DFT results

## Sn₂Cu₄La (I4/mcm, tetragonal)
DFT (r2SCAN) results
C33: 227.0 GPa
C44: 37.55 GPa
VRH Poisson's ratio: 0.327
v_L (polycrystal): 4.285 km s⁻¹
isotropic aggregate V_S: 2.174 km s⁻¹
elastic-constant Debye temperature T_D: 275.7 K

## Ga3Al2P2Sb3 (I-4m2)
DFT (r2SCAN) results
lowest ω_opt(Γ) (< 0 if imaginary): 54.29 1/cm

## In₄NPAs₂ (P-4m2, tetragonal)
DFT-PBEsol results
bulk modulus B: 70 GPa

## HgLi₂GeS₂Se₂ (Fmm2, orthorhombic)
hybrid DFT (HSE06) results
formation energy from the elements: -0.8 eV/atom

## Sc₂CdS₄ (R-3m, rhombohedral)
HSE06+D3 results
calculated bandgap energy: 3.0 eV
observed: Sc2CdS4 (spinel, Fd-3m): optical gap = 2.3 eV (optical absorption)

## Sn₃MgSe₃Te (Pmm2, orthorhombic)
MACE-MPA-0 (machine-learned potential) results
cell volume per atom: 28 Å³/atom

## Al₃CuAg₄ (P2/m, monoclinic)
SevenNet-0 (machine-learned potential) results
cell volume per atom: 16 Å³/atom

## AgCo (R-3m, rhombohedral), spins ferromagnetic
mBEEF results
calculated bandgap energy: 0.0 eV

## Zr₃Se₂Te₄ (P-3m1, trigonal), -0.75% biaxial strain in the (0001) plane
r2SCAN+D3(BJ) results
electronic DOS in a window of about ±0.2 eV centered on the Fermi energy: 0.250 states/eV per atom
strain energy: 1.087 meV per atom
mean biaxial stress (tension positive): -0.708 GPa

## Bi2SiN2O2 (P-3m1), on the lattice of Bi2CN2O2
SCAN results
electron effective mass: 0.60 m₀

## ZnMn₃SeTe₃ (P3m1, trigonal)
PET-OMat-S (machine-learned potential) results
formation energy from the elements: -0.2 eV/atom

## PdSiSe₃ (C2/m, monoclinic), -1% uniaxial strain along [100]
r2SCAN+rVV10 results
calculated minimum vertical band gap: 1.391 eV

## InB₅P₃As₃ (Cm, monoclinic)
SevenNet-0 (machine-learned potential) results
modulus of rigidity (Hill average): 34.49 GPa
E_Hill: 94.21 GPa
VRH Poisson's ratio: 0.366
empirically predicted hardness H_V: 5.208 GPa
v_L (polycrystal): 5.920 km s⁻¹
isotropic aggregate V_S: 2.723 km s⁻¹

## UIr3 (Pm-3m)
hybrid DFT (HSE06) results
bulk modulus B: 314 GPa

## In₃Ru (P4₂/mnm, tetragonal), +0.5% uniaxial strain along [100]
PET-MAD-S 1.6 (machine-learned potential) results
strain energy: 0.212 meV per atom
uniaxial normal stress (compression negative): 0.596 GPa

## Au₃Ni₁₂Co (P4/mmm, tetragonal), on the lattice of CoNi12Cu3
DFT (r2SCAN) results
bulk modulus B: 336 GPa

## Ga₂Ba₃Ge₂ (Immm, orthorhombic), on the lattice of Ba3Al2Ge2
PET-MAD-S 1.6 (machine-learned potential) results
modulus of rigidity (Hill average): 21.34 GPa
E_Hill: 52.61 GPa
VRH Poisson's ratio: 0.233
v_L (polycrystal): 3.442 km s⁻¹
isotropic aggregate V_S: 2.031 km s⁻¹
elastic-constant Debye temperature T_D: 211.1 K

## ordered NiBr₀.₅Cl₁.₅ (P1, triclinic), P1 order with 36% unlike pairs
SevenNet-0 (machine-learned potential) results
remark: doubtful: it includes the strain energy of another functional's geometry
relative energy vs. the P1 ordering with 50% heteroatomic pairs: 0.789 meV per atom

## In₄BAs₃Sb₂ (Cm, monoclinic), +1% biaxial strain in the (001) plane
DFT (r2SCAN) results
largest Sb–ligand distance in the first coordination shell: 2.478 Å
out-of-plane strain normal to (001): -0.749 %

## 4H-germanium carbide, -4.5% uniaxial strain along [0001]
hybrid DFT (HSE06) results
electron effective mass: 0.32 m₀

## NiCo₃Zr₄Si₄ (I-42m, tetragonal), +1.5% biaxial strain in the (001) plane
PBEsol+DMFT results
maximum long-time d-shell magnetic moment in the paramagnetic phase: 0.383 μ_B
maximum short-time (τ = 0) d-shell moment: 1.424 μ_B
m*/m_band: 1.261

## chromium thiophosphate, freestanding sheet
DFT (LDA) results
net magnetization: 0.5 μ_B/atom

## ZnCo₄Si₃ (R3, rhombohedral), -2.4% biaxial strain in the (0001) plane, other dimensions held
DFT (r2SCAN) results
average nearest-neighbor distance: 2.248 Å
minimum first-shell distance around Zn: 2.368 Å
largest Zn–ligand distance in the first coordination shell: 2.688 Å

## MnC₂N₂S₂ (C2/m, monoclinic), spins 120° spiral
rev-vdW-DF2 results
average nearest-neighbor distance: 1.430 Å